Simulation summary

Mg3ZnAl [C2/m], (110) surface, 8.4 Å film / r²SCAN+D3(BJ) / calculated band gap 0.00 eV
ScAlGe [P4/nmm, no. 129], substitutional Hf on the Sc site, 1 out of 8 / DFT-PBEsol / average DOS within approximately ±0.4 eV of the Fermi level 0.461 states/eV per atom